Simulation summary

crystal & case & method & remark & result \\
\hline
the gas-phase dissociative ionization e⁻ + WO2S → WO2 + S⁺ + 2 e⁻ & - & ωB97M-V//ωB97X-D3(BJ) & not checked against measurements; spin-contaminated & thermodynamic threshold (T = 0 K) 14.69 eV \\
free-standing HfO2 slab (parent phase: polar orthorhombic Pca21, orientation: (001), cation layers: 6) & polar axis along c, 1×2 cell, OH⁻ added to the positive face and H⁺ to the negative face, 3 of each per 52 Å² cell & HSE06 on r2SCAN+rVV10 geometries & not checked against measurements; sensitive to the arrangement of H; the k-mesh can miss a band edge & electron affinity from the bulk CBM at the positive polar surface 2.05 eV; electron affinity from the bulk CBM at the negative polar surface 1.26 eV \\
amorphous oxide with a metal composition of In:Ga:Zn = 2:1:2 & O atom (bonded to 2 In and 1 Ga; 2.59 Å from the defect) at interstitial H (charge -1; as a hydroxyl; nearest metals Zn at 2.6 Å, In at 2.7 Å, In at 2.7 Å, In at 2.8 Å and Zn at 3.0 Å) & LAK on r2SCAN geometries & such values missed their lab check; a learned potential made the glass; metals trap two of the electrons, and in HSE06 such forms are almost never as stable as charge +1; includes a lasting rearrangement of the glass & C_Q (e²qQ/h) of ¹⁷O 4.83 MHz \\
a free-standing (111) film of 5 cation layers cut from monoclinic (P21/c) Hf0.5Zr0.5O2 & Hf and Zr in alternate planes, with 1 HCl taken up on each face per 49 Å² cell & r2SCAN+rVV10 & not checked against measurements; sensitive to the arrangement of H; the k-mesh can miss a band edge & ionization potential (IP) at the face with the higher vacuum level 7.77 eV; ionization potential (IP) at the face with the lower vacuum level 7.74 eV; E_EA on the high-vacuum-level side of the film 3.67 eV; electron affinity (EA) on the lower-vacuum-level side 3.64 eV; theoretical electronic band gap (counting any surface states) 4.1 eV \\